DFT results

compound, case, functional, remark, result
an isolated pair of neutral Sr and Ta atoms, "lowest electronic state found, the interaction energy over the bare nuclei's repulsion", scalar-relativistic r2SCAN, not checked against measurements, screening function (0.35 Å apart) 0.0823; screening function (0.4 Å apart) 0.0645; screening function (0.45 Å apart) 0.0512; screening function (0.5 Å apart) 0.0405; screening function (0.6 Å apart) 0.0254; screening function (0.7 Å apart) 0.0168
pair of neutral Ca and Se atoms in vacuum, "lowest electronic state found, the interaction energy over the bare nuclei's repulsion", scalar-relativistic r2SCAN, not checked against measurements, screening function (1.2 Å apart) 0.00631; screening function (1.3 Å apart) 0.00459; screening function (1.4 Å apart) 0.00330; screening function (1.5 Å apart) 0.00233; screening function (1.6 Å apart) 0.00154; screening function (1.8 Å apart) 0.000364
pair of neutral Ag and Hf atoms in vacuum, "lowest electronic state found, the interaction energy over the bare nuclei's repulsion", scalar-relativistic r2SCAN, "not checked against measurements; lacks spin-orbit coupling, which matters here", screening function (1.1 Å apart) 0.00334; screening function (1.2 Å apart) 0.00231; screening function (1.3 Å apart) 0.00160; screening function (1.4 Å apart) 0.00109; screening function (1.5 Å apart) 0.000746; screening function (1.6 Å apart) 0.000502
pair of neutral Na and Tl atoms in vacuum, "lowest electronic state found, the interaction energy over the bare nuclei's repulsion", scalar-relativistic r2SCAN, not checked against measurements, screening function (0.25 Å apart) 0.166; screening function (0.3 Å apart) 0.128; screening function (0.35 Å apart) 0.101; screening function (0.4 Å apart) 0.0807; screening function (0.45 Å apart) 0.0652; screening function (0.5 Å apart) 0.0529
pair of neutral He and La atoms in vacuum, "lowest electronic state found, the interaction energy over the bare nuclei's repulsion", scalar-relativistic r2SCAN, not checked against measurements; r2SCAN's free La atom has a configuration that isn't the lowest in CCSD(T), screening function (0.6 Å apart) 0.0610; screening function (0.7 Å apart) 0.0438; screening function (0.8 Å apart) 0.0317; screening function (0.9 Å apart) 0.0234; screening function (1 Å apart) 0.0175; screening function (1.1 Å apart) 0.0133
pair of neutral Al and W atoms in vacuum, "lowest electronic state found, the interaction energy over the bare nuclei's repulsion", scalar-relativistic r2SCAN, "not checked against measurements; lacks spin-orbit coupling, which matters here", screening function (1.5 Å apart) 0.00143; screening function (1.6 Å apart) 0.000983; screening function (1.8 Å apart) 0.000375; screening function (2 Å apart) 1.2e-05; screening function (2.2 Å apart) -0.000183; screening function (2.4 Å apart) -0.000308
an isolated pair of neutral Li and Al atoms, "lowest electronic state found, the interaction energy over the bare nuclei's repulsion", scalar-relativistic r2SCAN, not checked against measurements, screening function (0.25 Å apart) 0.286; screening function (0.3 Å apart) 0.244; screening function (0.35 Å apart) 0.213; screening function (0.4 Å apart) 0.185; screening function (0.45 Å apart) 0.158; screening function (0.5 Å apart) 0.134
pair of neutral In and Tl atoms in vacuum, "lowest electronic state found, the interaction energy over the bare nuclei's repulsion", scalar-relativistic r2SCAN, not checked against measurements, screening function (0.4 Å apart) 0.0606; screening function (0.45 Å apart) 0.0477; screening function (0.5 Å apart) 0.0383; screening function (0.6 Å apart) 0.0259; screening function (0.7 Å apart) 0.0175; screening function (0.8 Å apart) 0.0119
pair of neutral V and Hf atoms in vacuum, "lowest electronic state found, the interaction energy over the bare nuclei's repulsion", scalar-relativistic r2SCAN, "not checked against measurements; r2SCAN's free V atom has a configuration that isn't the lowest in CCSD(T); lacks spin-orbit coupling, which matters here", screening function (1.6 Å apart) 0.000198; screening function (1.8 Å apart) -6.54e-05; screening function (2 Å apart) -0.000151
an isolated pair of neutral Al and Ti atoms, "lowest electronic state found, the interaction energy over the bare nuclei's repulsion", scalar-relativistic r2SCAN, not checked against measurements; r2SCAN's free Ti atom has a configuration that isn't the lowest in CCSD(T), screening function (0.8 Å apart) 0.0320; screening function (0.9 Å apart) 0.0238; screening function (1 Å apart) 0.0171; screening function (1.1 Å apart) 0.0121; screening function (1.2 Å apart) 0.00843; screening function (1.3 Å apart) 0.00594
an isolated pair of neutral B and Mg atoms, "lowest electronic state found, the interaction energy over the bare nuclei's repulsion", scalar-relativistic r2SCAN, not checked against measurements, screening function (0.7 Å apart) 0.0563; screening function (0.8 Å apart) 0.0421; screening function (0.9 Å apart) 0.0327; screening function (1 Å apart) 0.0261; screening function (1.1 Å apart) 0.0208; screening function (1.2 Å apart) 0.0163
pair of neutral Ne and Ta atoms in vacuum, "lowest electronic state found, the interaction energy over the bare nuclei's repulsion", scalar-relativistic r2SCAN, "not checked against measurements; lacks spin-orbit coupling, which matters here", screening function (2.4 Å apart) 6.25e-05; screening function (2.6 Å apart) 3.96e-05; screening function (2.8 Å apart) 2.5e-05; screening function (3 Å apart) 1.53e-05
an isolated pair of neutral Mn and Sb atoms, "lowest electronic state found, the interaction energy over the bare nuclei's repulsion", scalar-relativistic r2SCAN, not checked against measurements, screening function (2.2 Å apart) -0.000116; screening function (2.4 Å apart) -0.000184
an isolated pair of neutral Sc and Kr atoms, "lowest electronic state found, the interaction energy over the bare nuclei's repulsion", scalar-relativistic r2SCAN, not checked against measurements, screening function (0.6 Å apart) 0.0421; screening function (0.7 Å apart) 0.0307; screening function (0.8 Å apart) 0.0228; screening function (0.9 Å apart) 0.0168; screening function (1 Å apart) 0.0123; screening function (1.1 Å apart) 0.00922
pair of neutral Ti and Sn atoms in vacuum, "lowest electronic state found, the interaction energy over the bare nuclei's repulsion", scalar-relativistic r2SCAN, not checked against measurements, screening function (0.6 Å apart) 0.0393; screening function (0.7 Å apart) 0.0264; screening function (0.8 Å apart) 0.0186; screening function (0.9 Å apart) 0.0135
pair of neutral He and Cd atoms in vacuum, "lowest electronic state found, the interaction energy over the bare nuclei's repulsion", scalar-relativistic r2SCAN, not checked against measurements, screening function (2.2 Å apart) 0.000784; screening function (2.4 Å apart) 0.000509; screening function (2.6 Å apart) 0.000330; screening function (2.8 Å apart) 0.000212; screening function (3 Å apart) 0.000136; screening function (3.25 Å apart) 7.84e-05
pair of neutral Si and Co atoms in vacuum, "lowest electronic state found, the interaction energy over the bare nuclei's repulsion", scalar-relativistic r2SCAN, not checked against measurements; r2SCAN's free Co atom has a configuration that isn't the lowest in CCSD(T), screening function (1.4 Å apart) 0.00151; screening function (1.5 Å apart) 0.000690; screening function (1.6 Å apart) 4.17e-05; screening function (1.8 Å apart) -0.000741; screening function (2 Å apart) -0.00110
pair of neutral He and Sc atoms in vacuum, "lowest electronic state found, the interaction energy over the bare nuclei's repulsion", scalar-relativistic r2SCAN, not checked against measurements, screening function (1.2 Å apart) 0.0140; screening function (1.3 Å apart) 0.0100; screening function (1.4 Å apart) 0.00716; screening function (1.5 Å apart) 0.00517; screening function (1.6 Å apart) 0.00381; screening function (1.8 Å apart) 0.00231
pair of neutral H and S atoms in vacuum, "lowest electronic state found, the interaction energy over the bare nuclei's repulsion", scalar-relativistic r2SCAN, not checked against measurements, screening function (0.6 Å apart) 0.0872; screening function (0.7 Å apart) 0.0531; screening function (0.8 Å apart) 0.0276; screening function (0.9 Å apart) 0.00922; screening function (1 Å apart) -0.00372; screening function (1.1 Å apart) -0.0125
pair of neutral F and Pb atoms in vacuum, "lowest electronic state found, the interaction energy over the bare nuclei's repulsion", scalar-relativistic r2SCAN, not checked against measurements, screening function (0.25 Å apart) 0.168; screening function (0.3 Å apart) 0.130; screening function (0.35 Å apart) 0.103; screening function (0.4 Å apart) 0.0823; screening function (0.45 Å apart) 0.0668; screening function (0.5 Å apart) 0.0544
pair of neutral Ne and Te atoms in vacuum, "lowest electronic state found, the interaction energy over the bare nuclei's repulsion", scalar-relativistic r2SCAN, not checked against measurements, screening function (0.2 Å apart) 0.251; screening function (0.25 Å apart) 0.193; screening function (0.3 Å apart) 0.153; screening function (0.35 Å apart) 0.125; screening function (0.4 Å apart) 0.102; screening function (0.45 Å apart) 0.0829
an isolated pair of neutral F and I atoms, "lowest electronic state found, the interaction energy over the bare nuclei's repulsion", scalar-relativistic r2SCAN, not checked against measurements, screening function (0.5 Å apart) 0.0681; screening function (0.6 Å apart) 0.0465; screening function (0.7 Å apart) 0.0330; screening function (0.8 Å apart) 0.0237; screening function (0.9 Å apart) 0.0164; screening function (1 Å apart) 0.0109
pair of neutral Li and Hf atoms in vacuum, "lowest electronic state found, the interaction energy over the bare nuclei's repulsion", scalar-relativistic r2SCAN, not checked against measurements, screening function (0.4 Å apart) 0.0874; screening function (0.45 Å apart) 0.0705; screening function (0.5 Å apart) 0.0573; screening function (0.6 Å apart) 0.0388
pair of neutral Au and Tl atoms in vacuum, "lowest electronic state found, the interaction energy over the bare nuclei's repulsion", scalar-relativistic r2SCAN, "not checked against measurements; lacks spin-orbit coupling, which matters here", screening function (2 Å apart) 3.85e-05; screening function (2.2 Å apart) -3.71e-05; screening function (2.4 Å apart) -7.29e-05